Calculated properties

the Ta-Nb-Zn compound Ta3Nb4Zn (P4/mmm, no. 123) was studied in r²SCAN, where its resistivity times mean free path along worst axis equals 15.3 ×10⁻¹⁶ Ω m².

the Mg-Ru-Ir-Sn compound MgRuIrSn (F-43m, no. 216) was studied in r²SCAN, where its shear modulus equals 105 GPa, its Young's modulus equals 266 GPa, its Poisson ratio equals 0.26, its density equals 11.7 g/cm³, its hydrostatic bulk modulus equals 188 GPa and its universal anisotropy index equals 0.07.

Within r²SCAN, Sr2AcNpN4 (strontium actinium neptunium nitride) (P2/m, no. 10) is found to have an electrons per atom (filled shells, Np 5f) of 3.8, a band centre from the valence band top (filled shells, Np 5f) of -1.24 eV, an electrons per atom (filled shells, N 2p) of 4.1 and a band centre from the valence band top (filled shells, N 2p) of -2.15 eV.

Mn4GeP (Pnma) was studied in r²SCAN, where its energy of formation equals -0.38 eV/atom.

Within r²SCAN, the Ag-Au-Zn compound Ag2Au6Zn (P42/mnm, no. 136) is found to have a nearest neighbours (Au–Zn) of 2.76 Å and a nearest neighbours (Ag–Au) of 2.84 Å.

Within r²SCAN+rVV10, FeAgSb6 (C2/m) is found to have a states at Fermi level with spin-orbit coupling of 0.33 per eV per atom.

Within r²SCAN, the Cu-Zn compound Cu3Zn7 (C2/m, no. 12) is found to have an elastic constant (C46) of 3.6 GPa.

Within r²SCAN+U, Ba2YMoO6 (barium yttrium molybdenum oxide) (C2/m, no. 12) is found to have a mean Bader basin volume (Ba) of 22.7 Å³, a mean Bader basin volume (Y) of 11.8 Å³, a mean Bader basin volume (Mo) of 9.2 Å³ and a mean Bader basin volume (O) of 13.7 Å³.

Within r²SCAN+rVV10, C5H4O3 (P21/c) is found to have a hole mass (normal to the bc plane) of 5.7 m_e and a hole mass (along b) of 7.3 m_e.

Within r²SCAN+U, huanghoite (BaCe(CO3)2F) is found to have a site moments (Ce) of 0.94 μB.

the Eu-Zn-Ga compound Eu2ZnGa (Fm-3m, no. 225) was studied in r²SCAN, where its absorption of a small sphere in water (400 to 700 nm) equals 16 μm²/μm³ and its absorption of a small sphere in water (700 to 1350 nm) equals 6.8 μm²/μm³.

BaSr2WN4 (Pmn21) was studied in r²SCAN, where its distance to the next valence band equals 0.01 eV.

the Er-Zn compound Er2Zn17 (R-3m, no. 166) was studied in r²SCAN, where its resistivity times mean free path along worst axis equals 20.3 ×10⁻¹⁶ Ω m².

Ba2Pt2Au (Immm) was studied in r²SCAN, where its interband ε2 (0.5 eV) equals 15, its interband ε2 (0.75 eV) equals 18, its interband ε2 (1 eV) equals 23, its interband ε2 (1.25 eV) equals 19, its interband ε2 (1.5 eV) equals 14 and its interband ε2 (2 eV) equals 11.

the Yb-Zn-Ga-Al compound YbZnGaAl2 (I4mm, no. 107) was studied in r²SCAN, where its absorption of a small sphere in water (400 to 700 nm) equals 9.9 μm²/μm³ and its absorption of a small sphere in water (700 to 1350 nm) equals 5.9 μm²/μm³.

CuTc2O8 (P-1) was studied in r²SCAN+rVV10, where its elastic constant (C24) equals -5.6 GPa, its elastic constant (C25) equals -1.2 GPa, its elastic constant (C26) equals 0.7 GPa, its elastic constant (C34) equals 1.8 GPa, its elastic constant (C35) equals 5.1 GPa and its elastic constant (C36) equals 6.6 GPa.

Within r²SCAN, AuGe2 (Pnnm) is found to have a states at Fermi level with spin-orbit coupling of 0.26 per eV per atom.

Within r²SCAN+rVV10 shifted to the HSE06 gap, PoCl6F2 (P-1, no. 2) is found to have a refractive index at 589 nm (at 3° from a) of 1.77, a refractive index at 589 nm (at 31° from b) of 2.22 and a refractive index at 589 nm (at 38° from c) of 2.59.

CuNbS2 (copper niobium sulfide) (P63/mmc, no. 194) was studied in r²SCAN, where its mean electron mass equals 0.34 m_e.

the Mg-In compound Mg2In5 (P4/mbm, no. 127) was studied in r²SCAN, where its width of hyperbolic range equals 0.00 eV and its mean interband ε2 from 800 to 2500 nm equals 62.

the Zr-Co-Ni compound ZrCo2Ni (P4/mmm, no. 123) was studied in r²SCAN, where its energy of formation equals -0.16 eV/atom.

K2LiScCl6 (potassium lithium scandium chloride) (P21/c, no. 14) was studied in r²SCAN with spin–orbit coupling, where its valence spin splitting equals 0.00 meV, its valence spin splitting coefficient α equals 0.00 eV Å, its conduction spin splitting equals 0.00 meV and its conduction spin splitting coefficient α equals 0.00 eV Å.

Within r²SCAN, the Sr-Mg-Zn compound Sr2Mg3Zn2 (C2/m, no. 12) is found to have a resistivity times mean free path along worst axis of 24.6 ×10⁻¹⁶ Ω m².

CaTi4O8 (calcium titanium oxide) (P-1, no. 2) was studied in r²SCAN+U, where its Neel temperature equals 3.0 K, its mean field temperature equals 13 K, its Curie Weiss temperature equals -14 K, its magnon bandwidth equals 7.7 meV and its fastest magnon speed equals 3.1 km/s.

Within r²SCAN+rVV10, Sr2PdSi (strontium palladium silicide) (R3m, no. 160) is found to have a mean Bader charge (Sr) of 0.99 e, a mean Bader charge (Pd) of -1.24 e and a mean Bader charge (Si) of -0.73 e.

Within r²SCAN, HfSnF6 (hafnium tin fluoride) (Fm-3m, no. 225) is found to have a distance to the next valence band of 2.88 eV.

Ti5ZnSb3 (P63/mcm) was studied in r²SCAN, where its states at the Fermi level equals 0.46 per eV per atom.

BaLuCuS3 (barium lutetium copper sulfide) (Cmcm, no. 63) was studied in r²SCAN, where its mean Bader charge (Ba) equals 1.49 e, its mean Bader charge (Lu) equals 1.97 e, its mean Bader charge (Cu) equals 0.41 e and its mean Bader charge (S) equals -1.29 e.

Sc3C2F (Immm, no. 71) was studied in r²SCAN, where its plasma frequency equals 0.52 eV, its rms Fermi velocity equals 2.47 ×10⁵ m/s, its resistivity times mean free path equals 479 ×10⁻¹⁶ Ω m², its lowest plasma frequency equals 0.45 eV, its highest plasma frequency equals 0.63 eV and its resistivity times mean free path along best axis equals 342 ×10⁻¹⁶ Ω m².

Within HSE06, KVO(SO4)2 (P212121, no. 19) is found to have a calculated least direct gap of 3.22 eV and a calculated band gap with spin-orbit coupling of 3.22 eV.

NaCa2PuBr8 (sodium calcium plutonium bromide) (P2/m, no. 10) was studied in r²SCAN+U, where its mean Bader basin volume (Na) equals 9.8 Å³, its mean Bader basin volume (Ca) equals 14.1 Å³, its mean Bader basin volume (Pu) equals 21.7 Å³ and its mean Bader basin volume (Br) equals 42.2 Å³.

Within r²SCAN, La2NiCu3As4 (lanthanum nickel copper arsenide) (P-4m2, no. 115) is found to have a calculated band gap of 0.00 eV.